Hf₂S₄Se₂V in C2/m by rVV10 -> density of states within about 0.2 eV of the Fermi level 0.492 states/eV per atom, spin polarisation near the Fermi level 85.94 %, shear modulus (Hill average) 22.77 GPa, Young's modulus (Hill average) 56.79 GPa, largest spin moment on one atom 1.134 μB, Poisson's ratio (Hill average) 0.247
Al₄Au₈Ca in C2/m by DFT-PBEsol -> density of states within about 0.4 eV of the Fermi level 0.306 states/eV per atom
Ni7Cu2 in P-62m, (10-10) surface, 17.6 Å film by BEEF-vdW -> net magnetic moment 0.4 μB/atom
CaO₆S₂ in R3 by HISS -> computed smallest direct gap 8.394 eV
AlAsGa₇Sb₇ in R3m, neutral antisite Sb on the Ga sublattice (Sb_Ga) (site 6 of 7), 48-atom supercell by DFT (LDA) (remark: doubtful) -> net spin moment of the cell 0.000 μB
L12 TiPt3 in Pm-3m, Fe substituting for Ti, 1 in 8 by DFT-HSE06 (remark: doubtful) -> density of states within about 0.4 eV of the Fermi level 0.270 states/eV per atom
AlN₂Sc in P4̄m2 by DFT (LDA) -> shear modulus (Hill average) 60.55 GPa, Young's modulus (Hill average) 162.9 GPa, energy of mixing from AlN and ScN in the F-43m structure 108.6 meV/atom, Poisson's ratio (Hill average) 0.345, longitudinal speed of sound in a polycrystal 8.595 km/s, transverse speed of sound in a polycrystal 4.180 km/s
CaGaGePd₂ in P4/nmm, (100) face, film 8.3 angstroms in thickness by PET-OMAD-S (machine-learned potential) -> surface energy 1.0 J/m2
Ta2FeB2 in P4/mbm, P substituting for B, 1 in 12 by DFT-HSE06 (remark: doubtful) -> net spin moment of the cell 13.8 μB
B₃W₂ in Imm2, neutral missing W atom (v_W) (8-fold site), 25-atom supercell by DFT (LDA) -> density of states within about 0.4 eV of the Fermi level 0.254 states/eV per atom
cubic perovskite F₃KNi, substitutional Sr on the K site (Sr_K), 1 in every 6 substituted by DFT (LDA) (remark: doubtful: it includes the strain energy of another functional's geometry) -> substitution energy -2.2 eV
Al₃InNb₁₂ in Pmmm, neutral missing Nb atom (v_Nb) (site 4 of 5), vs. pure elements, 32 atoms/cell by DFT-r2SCAN -> formation energy 2.1 eV
Al₅As₃Sb₂ in Imm2 by PET-MAD-S 1.6 (machine-learned potential) (remark: without LO-TO splitting) -> highest zone-center phonon frequency 356 cm-1
Cd₇Se₆Te in R3m, neutral Cd interstitial (Cdᵢ), vs. pure elements, 42 atoms/cell by WC (remark: doubtful: it includes the strain energy of another functional's geometry) -> formation energy 1.7 eV
F₆HSnTl in P1, substitutional Nb on the Sn site (Nb_Sn), 1 in every 4 substituted by DFT-r2SCAN (remark: doubtful: it includes the strain energy of another functional's geometry) -> substitution energy -2.8 eV
NbO₄V in C2/c by DFT-HSE06 -> formation energy -2.7 eV/atom
Cu₄MgSc in F4̄3m by DFT-PBEsol -> bulk modulus 116 GPa
GeMn₂SiY, film with its surfaces parallel to the (100) planes, thickness ~8 Å, Cr replacing the outermost Mn atoms by HSE03 (remark: doubtful) -> work function 4.1 eV
AlInN₃Sc in P2/m, substitutional Si on the Al site (Si_Al), 1 in every 4 substituted by DFT-r2SCAN -> substitution energy 2.2 eV
CSc₂ in P3̄m1 by r2SCAN+SOC -> density of states within about 0.4 eV of the Fermi level 0.737 states/eV per atom
RuSc₂Zn₄ in P4/nmm, (100) face, film 10.0 angstroms in thickness by r2SCAN+SOC -> density of states within about 0.2 eV of the Fermi level 0.324 states/eV per atom
GePt₅Sc₂ in Pbam, substitutional Hf on the Sc site (Hf_Sc), 1 in every 8 substituted by MS-B86bl -> density of states within about 0.4 eV of the Fermi level 0.548 states/eV per atom
AuBa₂ in I4/mcm, (100) face, film 15.7 angstroms in thickness by HSEsol -> work function 2.3 eV
MoSe₆V₂ in C2/m by rVV10 -> bulk modulus 45 GPa
Al₂GaIn₃P₆ in Pm, neutral antisite Ga on the Al sublattice (Ga_Al) (site 1 of 2), 24-atom supercell by DFT-HSE06 -> computed widest gap near the Fermi level 2.192 eV, computed gap between filled and empty levels 2.192 eV
Cl₂Cu₃H₆MgO₆ in P3̄m1, neutral missing Cu atom (v_Cu), 36-atom supercell by WC (remark: doubtful: the moment doesn't fit the electron count, so bands are partly filled on this k-mesh) -> net spin moment of the cell 0.893 μB, largest spin moment on one atom 0.579 μB
MoSe₃SnTe in Pm, 2D slab, 2L by DFT (LDA) -> cleavage energy 0.3 J/m2
Ta2Ti3NbMo10 in Amm2 by r2SCAN+SOC -> density of states within about 0.4 eV of the Fermi level 0.837 states/eV per atom
Al₃As₅In₄P₂ in Cm, substitutional Si on the P site (Si_P) (next to 4 In), 1 in every 6 substituted by DFT-r2SCAN -> lattice constant a 7.171 Å, lattice constant b 4.140 Å, lattice constant c 23.98 Å, mean distance from the doped site to its 4 nearest neighbours 2.547 Å, change in volume per atom 0.277 %
C₃Hf₅N₃Ti in P3m1, substitutional Si on the C site (Si_C) (site 1 of 3), 1 in every 9 substituted by HSEsol -> density of states within about 0.4 eV of the Fermi level 0.215 states/eV per atom
Co₄Cr₃Ge₄Mn₅ in P4̄3m by DFT-r2SCAN (remark: doubtful) -> reflectance at 589 nm 55.60 %, refractive index at 589 nm 3.372, extinction coefficient at 589 nm 3.356, refractive index at 193 nm 1.828, extinction coefficient at 193 nm 1.875
Nb₃Rh₇ in C2/m, (100) face, film 6.9 angstroms in thickness by SevenNet-0 (machine-learned potential) -> surface energy 2.1 J/m2